Computed values

At the r²SCAN+U level, CrF6Fr (No. 12) shows an electron effective mass for density of states calculations of 20 m0, a 300 K effective density of conduction-band states N_C of 2.2e+21 per cm³, a CB1–CB2 separation within the CBM spin channel of 0.00 eV, an energy of the opposite-spin conduction band minimum above the CBM of 0.84 eV, a hole mass of 23 m0 and a density of states effective mass of holes of 16 m0. According to r²SCAN+U+rVV10, Cl6CsMgV (No. 5) has an electron effective mass for density of states calculations of 4.9 m0, a 300 K effective density of conduction-band states N_C of 2.8e+20 per cm³, a CB1–CB2 separation within the CBM spin channel of 1.47 eV, an energy of the opposite-spin conduction band minimum above the CBM of 1.21 eV, a hole mass of 17 m0 and a density of states effective mass of holes of 12 m0. At the r²SCAN+rVV10 level, AgCl2F2 (No. 127) shows an electron effective mass for density of states calculations of 4.3 m0, a 300 K effective density of conduction-band states N_C of 2.3e+20 per cm³, a CB1–CB2 separation within the CBM spin channel of 1.61 eV, a hole mass of 1.1 m0, a density of states effective mass of holes of 7.1 m0 and an effective density of states in the valence band at room temperature of 4.8e+20 per cm³. According to r²SCAN+rVV10, CeEuLiSe3 (No. 63) has an electron effective mass for density of states calculations of 0.77 m0, a 300 K effective density of conduction-band states N_C of 1.7e+19 per cm³, a CB1–CB2 separation within the CBM spin channel of 0.19 eV, an energy of the opposite-spin conduction band minimum above the CBM of 0.19 eV, a density of states effective mass of holes of 49 m0 and an effective density of states in the valence band at room temperature of 8.7e+21 per cm³.